Calculated properties

orthorhombic Ru2WNbTa2 (space group Cmmm) (+1.5% [001] uniaxial strain) was studied in PBEsol, where its lowest optical phonon at the zone centre (negative if imaginary) equals 101.2 cm⁻¹.